Calculated properties

zinc-blende CdS (F-43m), Ge on Cd's site by r2SCAN meta-GGA (remark: this charge state isn't settled) => distance from the Ge atom to its nearest neighbour, S (charge +2) 2.26 Å, displacement of the Ge atom from the lattice site (charge +2) 0.01 Å, distance from the Ge atom to its nearest neighbour, S (charge +1) 2.40 Å, displacement of the Ge atom from the lattice site (charge +1) 0.05 Å